{"formula": "initially bare tetragonal SrTiO3(001), TiO2-ended, after replacing 9.9 O per nm² by S", "case": "1.21 nm^2 surface supercell", "xc": "r2SCAN+rVV10", "remark": "a rebuilt layer, which a real surface needn't reach", "number of broken back bonds in the cell": 20}